At the DFT (PBE) level, BaCd₂CSe [P3m1] shows a lowest zone-center optical phonon frequency (negative if imaginary) of 67.82 cm-1.
At the PET-OMat-S (machine-learned potential) level, SnSiO4 [F-43m] (at 5 GPa) shows a lowest zone-center optical phonon frequency (negative if imaginary) of -168.7 cm-1.